DFT results

| Crystal | Space group | System | Method | Remark | Result |
|---|---|---|---|---|---|
| V3Cr3Ge2(10-10) | R32, no. 155 | d_slab = 7.5 Å | hybrid DFT (HSE06) | - | calculated bandgap 0.00 eV |
| Hg3ZnSe2Te2 | R3m | - | DFT (PBEsol) | - | shear modulus (VRH average) 14.39 GPa; modulus of elasticity (Hill average) 39.15 GPa; C11 67.16 GPa; C12 36.16 GPa; C13 33.40 GPa; C33 81.47 GPa |
| Cd3AsI3 | Pm, no. 6 | Sn_As center, substituted fraction x = 1/4 | mTASK | - | net spin magnetisation per cell 0.988 μB; largest local spin magnetic moment μ_spin 0.257 μB |
| Ag6SnSb | P4/mmm, no. 123 | Cd_Sn center, substituted fraction x = 1/4 | DFT (r2SCAN) | doubtful | substitution energy -0.19 eV |
| tetragonal zircon bismuth vanadate | - | Re_V center, substituted fraction x = 1/6 | WC | doubtful: it includes the strain energy of another functional's geometry | substitution energy 5.07 eV |
| Ca2CoO3 | Immm, no. 71 | - | hybrid DFT (HSE06) | - | magnetization M 0.17 μB/atom |
| IrCoNi4Al6 | I4mm | neutral Ni-on-Al antisite (next to 6 Al, 2 Co, 2 Ir and 4 Ni), 24-atom cell | r2SCAN+rVV10 | - | electronic density of states near the Fermi level (within about 0.4 eV) 0.571 states/eV per atom |
| Sn3GeSSe7 | Cm | sheet, 2 layers | HISS | - | me* 0.31 m_e |
| Nb2CuAl3(10-10) | P6_3/mmc, no. 194 | d_slab = 8.8 Å | r2SCAN+rVV10 | - | surface energy σ 2.47 J/m² |
| LaPdCuGa(11-20) | R3m, no. 160 | d_slab = 4.3 Å | hybrid DFT (HSE06) | doubtful: it includes the strain energy of another functional's geometry | surface energy σ 1.08 J/m² |
| Ni8BC3 | P422, no. 89 | - | PET-OMat-S (machine-learned potential) | - | highest Γ-point phonon frequency of the simulation cell 545.1 cm⁻¹ |
| HfSeTe | - | V_Hf[0] center (next to 4 Se and 2 Te) in a sheet, 27-atom supercell | r2SCAN+D3(BJ) | doubtful | CBM depth below vacuum 4.64 eV |
| VO2 (vanadium dioxide) | I4/m, no. 87 | (100)-oriented surface, d_slab = 15.0 Å | SOGGA | doubtful: it includes the strain energy of another functional's geometry | surface energy σ 0.52 J/m² |
| InAl3BAs5(11-20) | R3m, no. 160 | d_slab = 7.9 Å | DFT (r2SCAN) | - | mean nearest-neighbour distance 2.340 Å; distance between the top and bottom atomic planes of the slab 7.185 Å; shortest nearest-neighbor distance 2.033 Å |
| chalcopyrite silver indium selenide(110) | I-42d, no. 122 | d_slab = 8.6 Å | SevenNet-0 (machine-learned potential) | - | surface energy σ 0.24 J/m² |
| ZnCuAl4O8 | F-43m, no. 216 | - | AM05 | - | electronic density of states near the Fermi level (within about 0.4 eV) 0.247 states/eV per atom; degree of spin polarisation around EF -74.91 %; largest local spin magnetic moment μ_spin 0.602 μB |